We ran RPBE on ordered GaP0.5Sb0.5 (R3m, No. 160) (under biaxial strain of +1% in the (0001) plane) and found that its density of states within about 0.2 eV of the Fermi level is 0.042 states/eV per atom.
We ran DFT (PBEsol) on magnesium plumbide (Fm-3m, No. 225) (remark: doubtful) and found that its density of states within about 0.2 eV of the Fermi level is 0.087 states/eV per atom.
We ran DFT (PBE) on AgCuIn (R3m, No. 160) (remark: doubtful) and found that its density of states within about 0.2 eV of the Fermi level is 0.313 states/eV per atom.
When ordered TiGe0.5Si1.5 (Amm2, No. 38) is calculated with PW91, the density of states within about 0.2 eV of the Fermi level is 0.822 states/eV per atom.